## La₂CdO₂ (I4/mmm)
DFT-HSE06 results
atomic volume: 23 A^3/atom

## SrCa2Si (P4/mmm)
HSE12s results
remark: doubtful
near-Fermi-level density of states (DOS, window half-width ≈ 0.2 eV): 0.738 states/eV per atom